DFT results

DFT (r2SCAN) predicts that InAuCe (P-62m, hexagonal) has a density of electronic states at ε_F of 0.49 per eV per atom.

DFT (r2SCAN) predicts that Ga2Ni6N (P4/mmm, tetragonal) has a density of electronic states at ε_F of 0.75 per eV per atom.